Simulation summary

Compound; Method; Remark; Result
film of YGe(010) on hafnium dihydride (101); r²SCAN+rVV10; -; "work of separation (WoS) 2.21 J/m2; smallest cross-interface atomic separation 2.24 angstrom; contact potential difference V_CPD 0.626 eV"
film of platinum(111) on scandium trialuminide (111); r²SCAN+rVV10; -; "work of separation (WoS) 4.67 J/m2; smallest cross-interface atomic separation 2.36 angstrom; contact potential difference V_CPD 1.49 eV"
film of platinum disulfide (0001) on tetragonal hafnium oxide (101); r²SCAN+rVV10; -; "work of separation (WoS) 0.704 J/m2; smallest cross-interface atomic separation 2.84 angstrom; potential step due to the interface dipole -0.552 eV"
film of InGaP2(100) [zincblende (110)] on strontium titanate (110); r²SCAN+rVV10; -; "work of separation (WoS) 1.19 J/m2; smallest cross-interface atomic separation 2.21 angstrom; potential step due to the interface dipole 1.11 eV"
film of holmium arsenide (100) on Na2PtO2(001); r²SCAN+rVV10; this method failed a lab check: work of separation; work of separation (WoS) 0.639 J/m2
Fm-3m ScSe(100) on Fm-3m Rb2Se(110); r²SCAN+rVV10; this method failed a lab check: work of separation; work of separation (WoS) 0.472 J/m2
Pnnm FeSe2(010) on P63/mmc K3Sb(10-11), fit 2; r²SCAN+rVV10; -; "work of separation (WoS) 0.721 J/m2; smallest cross-interface atomic separation 2.62 angstrom; potential step due to the interface dipole 2.66 eV"
P4/nmm ZrSiS(001) on Fm-3m Au(111); r²SCAN+rVV10; -; "work of separation (WoS) 0.808 J/m2; smallest cross-interface atomic separation 2.56 angstrom; contact potential difference V_CPD -0.401 eV"
Pm-3n V3Ge(111) on P-3m1 Nd2O3(0001); r²SCAN+rVV10; this method failed a lab check: work of separation; work of separation (WoS) 2.83 J/m2
Fm-3m TiN(100) on Pnnm RuSb2(101); r²SCAN+rVV10; this method failed a lab check: work of separation; work of separation (WoS) 1.41 J/m2
film of Ca3SnO(100) on lanthanum phosphide (100); r²SCAN+rVV10; -; "work of separation (WoS) 0.952 J/m2; smallest cross-interface atomic separation 2.42 angstrom; potential step due to the interface dipole -1.29 eV"
film of lithium(110) on NbRu(111), fit 2; r²SCAN+rVV10; -; "work of separation (WoS) 2.78 J/m2; smallest cross-interface atomic separation 2.57 angstrom; contact potential difference V_CPD -1.19 eV"
interface between copper(111) and titanium nitride (001); r²SCAN+rVV10; -; "interfacial cleavage energy 1.94 J/m2; work of adhesion (capped at twice the metal surface energy) 1.94 J/m2; Young contact angle θ_Y 87.3 °; separation between the metal and substrate slabs 2.32 angstrom"
film of AuSn(10-10) on strontium orthotitanate (110); r²SCAN+rVV10; this method failed a lab check: work of separation; work of separation (WoS) 0.568 J/m2
film of gold(III) oxide (010) on strontium titanate (110); r²SCAN+rVV10; -; "work of separation (WoS) 2.14 J/m2; smallest cross-interface atomic separation 1.99 angstrom; potential step due to the interface dipole 1.02 eV"
Im-3m Na(110) on R-3c Ni3C(11-23); r²SCAN+rVV10; -; "work of separation (WoS) 1.66 J/m2; smallest cross-interface atomic separation 2.49 angstrom; contact potential difference V_CPD -2.47 eV"
interface between indium(101) and ZrO2-terminated barium zirconate (001); r²SCAN+rVV10; this method failed a lab check: a work of adhesion's change between two substrates; "interfacial cleavage energy 0.640 J/m2; work of adhesion (capped at twice the metal surface energy) 0.645 J/m2; Young contact angle θ_Y 75.6 °"
film of HfSiS(001) on BaCu4S3(021); r²SCAN+rVV10; this method failed a lab check: work of separation; work of separation (WoS) 0.643 J/m2
film of PdGa(100) on nickel monosilicide (011), fit 3; r²SCAN+rVV10; -; "work of separation (WoS) 2.57 J/m2; smallest cross-interface atomic separation 2.37 angstrom; contact potential difference V_CPD -0.119 eV"
interface between zirconium(0001) and dititanium nitride (111); r²SCAN+rVV10; -; "interfacial cleavage energy 3.57 J/m2; work of adhesion (capped at twice the metal surface energy) 3.57 J/m2; Young contact angle θ_Y 33.6 °; separation between the metal and substrate slabs 1.19 angstrom"
Fm-3m KCl(100) on I-43m Ca4Al6O13(100); r²SCAN+rVV10; -; "work of separation (WoS) 0.626 J/m2; smallest cross-interface atomic separation 2.40 angstrom; potential step due to the interface dipole -0.255 eV"
Fm-3m PbSe(100) on P4mm BaTiO3(100); r²SCAN+rVV10; -; "work of separation (WoS) 0.597 J/m2; smallest cross-interface atomic separation 2.57 angstrom; potential step due to the interface dipole -0.131 eV"
film of hexagonal carbon(0001) on rubidium auride (110); r²SCAN+rVV10; this method failed a lab check: work of separation; work of separation (WoS) 0.337 J/m2
film of hexagonal lanthanum(0001) on calcium fluoride (111), fit 2; r²SCAN+rVV10; this method failed a lab check: work of separation; work of separation (WoS) 0.636 J/m2